First-principles data

ωB97X-D3(BJ) predicts that the saddle point for gas-phase formation of WO(SiF3)F3 from WOF4 and SiF2 by insertion (singlet path) has a W-F distance (breaking bond) of 1.99 Å, a W-F Mayer bond order (breaking bond) of 0.62, a W-Si distance (forming bond) of 2.76 Å, a W-Si Mayer bond order (forming bond) of 0.50, a Si-F distance (forming bond) of 2.11 Å and a Si-F Mayer bond order (forming bond) of 0.33.